DFT results

GePrSi [Imma, no. 74] by hybrid DFT (HSE06) (remark: doubtful: the cells may differ in a second way, such as a distortion that only some of them made, so their differences needn't come from the stated change) → net magnetic moment μ 0.7 μ_B/atom
Al3AsP2 [P-4m2, no. 115], neutral vacant Al site (site 1 of 4), 48-atom cell by hybrid DFT (HSE06) (remark: doubtful) → net magnetic moment of the simulation cell (spin only) 0.500 μB, largest single-site spin moment (m_max) 0.053 μB
Sc6WSb2 [P-62m], (10-10) surface, 19.6 Å film by hybrid DFT (HSE06) (remark: doubtful: it includes the strain energy of another functional's geometry) → surface formation energy 1.0 J m-2
FFeO3Se [P21/c, no. 14] by DFT (r2SCAN) (remark: not the ground state) → calculated max. energy gap near E_F 1.693 eV, calculated energy of the lowest unoccupied state relative to the highest occupied state 1.693 eV